Simulation summary

crystal & symmetry & method & shear modulus [GPa] & Young's modulus [GPa] \\
\hline
rhombohedral Rh$_{3}$S$_{2}$SnTl & R$\bar{3}$m & r²SCAN+rVV10 & 63 & 160 \\